First-principles data

1. Sr2EuCu2RuO8 (P4/mmm): r2SCAN log moment slope with log volume 0.13, hydrostatic bulk modulus 141 GPa
2. Sr2TeSe (R-3m): r²SCAN+rVV10 hole mass (in the ab plane) 0.59 m_e, hole mass (along c) 1.0 m_e